First-principles data

Calculations on orthorhombic Zr₆FeCu₅ intermetallic (#71) (with the lattice vectors of Zr₆FeCd₅) with HSE06 yield a calculated band gap of 0.00 eV.
Calculations on tetragonal PdIrSi₂ (palladium iridium silicide) (#99) with r2SCAN yield a calculated band gap of 0.00 eV.